First-principles data

Q: What does HSE06 hybrid DFT give for a neutral Ag-on-Sn antisite in Ag3SnSe3 (R-3) (28-atom cell, from the pure elements) (remark: doubtful: it includes the strain energy of another functional's geometry)?
A: The defect formation energy is 0.62 eV.

Q: What does DFT (PBEsol) give for neutral In_Ga (next to 3 As and 1 P) in As3Ga2In3P2 (No. 8) (relative to the pure elements, supercell of 30 atoms)?
A: The defect formation energy is 0.31 eV.

Q: What does mBEEF give for neutral V_Sr in Se5Sr4Y (No. 87) (relative to the pure elements, supercell of 30 atoms) (remark: doubtful: it includes the strain energy of another functional's geometry)?
A: The defect formation energy is 1.13 eV.

Q: What does BEEF-vdW give for neutral Pb_i in O6PbRuTe (No. 149) (relative to the pure elements, supercell of 27 atoms) (remark: doubtful: it includes the strain energy of another functional's geometry)?
A: The defect formation energy is 1.40 eV.